According to PBEsol ΔSCF on r2SCAN+rVV10 geometries, a surface In atom (bonded to 5 O, and to N of the adsorbate; 0.9 Å below the adsorbate-free surface's top heavy atom) beside intact adsorbed aniline on bare (111) surface of cubic bixbyite In₂O₃ (0.56 nm⁻² coverage) has a ΔBE(In 3d5/2) vs. the substrate peak of -0.09 eV.
At the HSE06 ΔSCF on r2SCAN+rVV10 geometries level, an In atom (bonded to 3 C, and to O of the surface) of intact adsorbed InMe3 on β-Si₃N₄ (0001) with surface densities of 6.0 nm⁻² for OH and 6.0 nm⁻² for NH (0.67 nm⁻² coverage) (remark: not checked against measurements; the surface is metastable, as it has a lower form) shows a core-level shift (CLS) of In 3d5/2 relative to indium coordinated by 3 C in a free trimethylindium molecule of -0.99 eV.
At the HSE06 ΔSCF on r2SCAN+rVV10 geometries level, a surface In atom (bonded to 2 As, and to F and Cl of the adsorbate; 0.7 Å below the adsorbate-free surface's top heavy atom) beside reacted ClF3 (split into Cl (on As and In), F (on Ga), F (on In) and F (on Ga and In)) on clean In₀.₅Ga₀.₅As(110) surface (0.69 nm⁻² coverage) (remark: its lab check passed, but had no case like this; the alloy is an ordered stand-in; other products may be lower) shows a ΔBE(In 3d5/2) vs. the substrate peak of 0.66 eV.
At the PBEsol ΔSCF on r2SCAN+rVV10 geometries level, an In atom (bonded to 3 C, and to O of the surface) of intact adsorbed InMe3 on hydroxylated MgO(111) substrate with 13.1 × 10¹⁴ bridging OH groups/cm² (1.09 nm⁻² coverage) (remark: not checked against measurements) shows a core-level shift (CLS) of In 3d5/2 relative to indium coordinated by 3 C in a free trimethylindium molecule of -3.27 eV.